First-principles data

Formula	Space group	Method	Volume [Å³ per atom]
trigonal nickel hafnium telluride NiHfTe4	P-3m1	r2SCAN+rVV10	26.6